Computed values

Within PBEsol, with HSE06's band energies, spinel Sc₂CdSe₄ is found to have an acoustic phonons' share of the electrons' resistance, to the nearest 5% of 0.00 %, a momentum relaxation time of electrons of 37 fs, an electron mobility from full matrix elements, along the best axis of 260 cm²/(V s), a size of the Seebeck coefficient with 10¹⁸ electrons per cm³, by that model of 270 μV/K, an electrons' density-of-states mass on HSE06's bands of 0.24 mₑ and a weighted electron mobility, the mobility times the density-of-states mass to the power 3/2 of 29 cm²/(V s).